First-principles data

Crystal	Symmetry	System	Method	Result
2H-MoTe2	P63/mmc	Br on Te's site	r2SCAN+rVV10	Bader charge of the Br atom in charge state +1 -0.48 e; Bader charge of the Br atom in charge state 0 -0.52 e
Zn₄SeS₃	P-43m, no. 215	Br_{S} defect, chemically ordered alloy	r2SCAN	Bader charge of the Br atom in charge state +1 -0.57 e
wurtzite CdS	P63mc	Br on S's site	r2SCAN+rVV10	Bader charge of the Br atom in charge state +1 -0.57 e